With r²SCAN+rVV10 with HSE06 band edges, we obtain for In-site Sn in tetragonal CuIn3P2Te2 (#115) (defect at 1d (0, 0, 0.5), synthesis conditions under which it forms most readily) an E_f(q = +1, EF = E_VBM) of 0.20 eV, an E_f(q = 0, EF = E_VBM) of 0.99 eV and an E_f(q = -1, EF = E_VBM) of 2.44 eV.

Calculations on Cu-site Pr in triclinic CuTiPSe5 (#2) (most favourable growth environment for this defect, position 2i, (x, y, z) = (0.04, 0.35, 0.37)) with r²SCAN+rVV10 with HSE06 band edges (remark: further charges may be stable) yield an E_f(q = +2, EF = E_VBM) of 0.79 eV and an E_f(q = +1, EF = E_VBM) of 0.97 eV.

Calculations on B-site Si in cubic Zn4B6O13 (#217) (Δμ at the growth limit of lowest defect ΔHf) with r²SCAN with HSE06 band edges yield an E_f(q = +1, EF = E_VBM) of -2.63 eV and an E_f(q = -1, EF = E_VBM) of 7.45 eV.

With r²SCAN with HSE06 band edges, we obtain for Ti on Nb's site in Cu6TaNbSe8 (F-43m) (in the growth that favours it most) (remark: further charges may be stable) an E_f(q = -1, EF = E_VBM) of 0.76 eV.

Calculations on Y-site Mg in orthorhombic YGaS3 (#40) (Δμ at the growth limit of lowest defect ΔHf) with r²SCAN+rVV10 with HSE06 band edges yield an E_f(q = +1, EF = E_VBM) of 0.89 eV, an E_f(q = 0, EF = E_VBM) of 1.03 eV and an E_f(q = -1, EF = E_VBM) of 1.73 eV.

Calculations on Sr on Cs's site in Cs2Ni3S4 (P63/mmc) (in the growth that favours it most) with r²SCAN+rVV10 with HSE06 band edges (remark: further charges may be stable) yield an E_f(q = +1, EF = E_VBM) of 0.61 eV.

With r²SCAN with HSE06 band edges, we obtain for N on Se's site in Cu2Ga2SeS3 (C2) (in the growth that favours it most) an E_f(q = 0, EF = E_VBM) of 2.63 eV and an E_f(q = -1, EF = E_VBM) of 2.71 eV.

Calculations on P-site O in monoclinic BaP3 (#12) (8j site at (0.08, 0.27, 0.71), most favorable growth conditions for the defect) with r²SCAN+rVV10 with HSE06 band edges (remark: further charges may be stable) yield an E_f(q = +1, EF = E_VBM) of 1.80 eV and an E_f(q = -1, EF = E_VBM) of 3.27 eV.

Calculations on a vacancy on the Te sublattice in tetragonal La2Ag2O2TeSe (#99) (Δμ at the growth limit of lowest defect ΔHf) with r²SCAN with HSE06 band edges yield an E_f(q = +2, EF = E_VBM) of 0.53 eV, an E_f(q = +1, EF = E_VBM) of 1.08 eV and an E_f(q = 0, EF = E_VBM) of 1.67 eV.

Calculations on Be-site Al in orthorhombic ZnBe2S3 (#43) (Wyckoff site 8a, (x, y, z) = (0, 0, 0.5), atomic chemical potentials minimizing the defect formation energy) with r²SCAN with HSE06 band edges (remark: further charges may be stable) yield an E_f(q = +1, EF = E_VBM) of -2.06 eV, an E_f(q = -1, EF = E_VBM) of 5.77 eV and an E_f(q = -2, EF = E_VBM) of 10.64 eV.

Calculations on Be on B's site in K2Zr(BO3)2 (R-3m) (in the growth that favours it most) with r²SCAN with HSE06 band edges (remark: further charges may be stable) yield an E_f(q = +1, EF = E_VBM) of 2.31 eV, an E_f(q = 0, EF = E_VBM) of 1.35 eV and an E_f(q = -1, EF = E_VBM) of 2.41 eV.

Calculations on Al on Sn's site in Cu2ZnSnSe4 (I-42m) (in the growth that favours it most) with r²SCAN with HSE06 band edges yield an E_f(q = 0, EF = E_VBM) of 0.64 eV and an E_f(q = -1, EF = E_VBM) of 0.69 eV.

Calculations on a vacancy on the F sublattice in tetragonal Ba2ScO3F (#107) (Δμ at the growth limit of lowest defect ΔHf) with r²SCAN with HSE06 band edges yield an E_f(q = +1, EF = E_VBM) of -3.08 eV, an E_f(q = 0, EF = E_VBM) of 0.06 eV and an E_f(q = -1, EF = E_VBM) of 4.52 eV.

Calculations on O on N's site in C6H5Cu2N5 (P21/c) (site 4e at 0.29 0.06 0.78, in equilibrium with the phases into which the crystal would decompose) with r²SCAN+rVV10 with HSE06 band edges (remark: further charges may be stable) yield an E_f(q = +1, EF = E_VBM) of -0.07 eV, an E_f(q = 0, EF = E_VBM) of 1.94 eV and an E_f(q = -1, EF = E_VBM) of 5.52 eV.

With r²SCAN with HSE06 band edges, we obtain for S-site O in triclinic Sc2S3 (#2) (most favourable growth environment for this defect, position 2i, (x, y, z) = (0.34, 0.62, 0.12)) an E_f(q = 0, EF = E_VBM) of 0.84 eV, an E_f(q = -1, EF = E_VBM) of 3.20 eV and an E_f(q = -2, EF = E_VBM) of 5.94 eV.

With r²SCAN+rVV10 with HSE06 band edges, we obtain for Se-site Br in B1 PbSe (Δμ at the growth limit of lowest defect ΔHf) (remark: further charges may be stable) an E_f(q = +1, EF = E_VBM) of -0.47 eV and an E_f(q = 0, EF = E_VBM) of 0.25 eV.